Simulation summary

Zr6NbBi2 in P-62m by r2SCAN -> reflectance at 450 nm 48 %, reflectance at 550 nm 53 %, reflectance at 633 nm 57 %, reflectance at 650 nm 59 %
manganese in Im-3m by r2SCAN -> reflectance at 450 nm 30 %, reflectance at 550 nm 36 %, reflectance at 633 nm 33 %, reflectance at 650 nm 31 %
Ta2NbGe in Cmcm by r2SCAN -> reflectance at 450 nm 53 %, reflectance at 550 nm 52 %, reflectance at 633 nm 54 %, reflectance at 650 nm 55 %
Sc5Ag3 in P63/mcm by r2SCAN -> reflectance at 450 nm 49 %, reflectance at 550 nm 50 %, reflectance at 633 nm 56 %, reflectance at 650 nm 57 %
intermetallic Hf$_2$MoPt in Fm-3m by r2SCAN -> reflectance at 450 nm 47 %, reflectance at 550 nm 52 %, reflectance at 633 nm 58 %, reflectance at 650 nm 58 %
LaIr3AuB in P6/mmm by r2SCAN -> reflectance at 450 nm 48 %, reflectance at 550 nm 46 %, reflectance at 633 nm 55 %, reflectance at 650 nm 57 %
intermetallic Mg$_3$Ni$_2$Sn in Fd-3m by r2SCAN -> reflectance at 450 nm 62 %, reflectance at 550 nm 63 %, reflectance at 633 nm 66 %, reflectance at 650 nm 68 %
Sc3Co2Ru in P4/mmm by r2SCAN -> reflectance at 450 nm 48 %, reflectance at 550 nm 47 %, reflectance at 633 nm 44 %, reflectance at 650 nm 45 %